Calculated properties

| compound | symmetry | theory | V/N [Å^3/atom] |
|---|---|---|---|
| Fe2Ba2N3 | Cmce, No. 64 | r²SCAN | 18.2 |